Computed values

monoclinic zirconia (P2_1/c, no. 14), H at an interstitial site next to a N atom occupying an O lattice site, charge -1, spin 1/2, on the O site with 3 Zr at a mean 2.09 Å, about C1 symmetry, nucleus: Zr with 7 O at 2.09 to 2.27 Å, 3.3 Å from the atom with the most spin; HSE06 (remark: hardly checked against measurements for such a metal; this charge is never the stable one; the orbital term is left out, and may be large; the isotropic part lacks core polarization); ⁹¹Zr anisotropic hyperfine coupling constant b (A∥ = a + 2b): -6.60 MHz
HfZrO4 (Pc), Cu on Hf's site, polar orthorhombic phase, Hf and Zr in alternate (001) planes, charge -2, spin 1/2, about C1 symmetry, nucleus: Zr with 7 O at 2.02 to 2.37 Å, 3.62 Å from the atom with the most spin; DD-PBE0 on HSE06 geometries (remark: hardly checked against measurements for such a metal; the isotropic part lacks core polarization); ⁹¹Zr anisotropic hyperfine coupling constant b (A∥ = a + 2b): -0.35 MHz